Calculated properties

- ordered Cd0.75Hg0.25Te (space group No. 160), +1.5% uniaxial strain along [1-100]: Stillinger-Weber (force field) (remark: without LO-TO splitting) highest phonon wavenumber at q = 0 (without LO–TO splitting) 201 cm^-1
- CuSiSO2 (space group No. 26), at 4 GPa: r²SCAN+rVV10 (remark: without LO-TO splitting) highest phonon wavenumber at q = 0 (without LO–TO splitting) 975 cm^-1